Simulation summary

With r²SCAN+D3(BJ), we obtain for Sc3GaO6 (R-3) a static dielectric constant of 14.